Within r²SCAN, the (010) surface of Sc₂Ir₃Al [Cmmm, orthorhombic] is found to have a surface energy γ of 2.10 J/m².

Within r2SCAN+rVV10, the (01-15) surface of Sc3MgAu4 [R-3m] is found to have a surface energy γ of 1.50 J/m².

The (102) surface of Ag2GaBS4 [I-4] was studied in r2SCAN+rVV10, where its surface energy γ equals 0.58 J/m².

The (111) surface of TiW₂Si₆ [C222, orthorhombic] was studied in r²SCAN, where its surface energy γ equals 2.02 J/m².

Within r²SCAN, the (12-38) surface of LiSc3Rh4 [R-3m] is found to have a surface energy γ of 1.92 J/m².

Within r2SCAN+D4, the (11-23) surface of Sb₄Se₂S [R-3m, rhombohedral] (remark: perhaps lowered by a distortion) is found to have a surface energy γ of 0.49 J/m².

The (10-14) surface of CaTiAs₂ [R-3m, rhombohedral] was studied in r²SCAN, where its surface energy γ equals 0.56 J/m².

The (10-13) surface of Fe₂Co₃Si [P-3m1, trigonal] was studied in r²SCAN, where its surface energy γ equals 2.59 J/m².

The (11-23) surface of Pd20Te7 [R-3] was studied in r2SCAN+rVV10, where its surface energy γ equals 1.23 J/m².

Within r²SCAN, the (01-12) surface of Li2ZrWO6 [R3] is found to have a surface energy γ of 0.99 J/m².

The (213) surface of MnFeGa₂ [I4/mmm, tetragonal] was studied in r²SCAN, where its surface energy γ equals 1.47 J/m².

The (120) surface of orthorhombic MgSiN2 [Pna21] was studied in r2SCAN+rVV10, where its surface energy γ equals 2.49 J/m².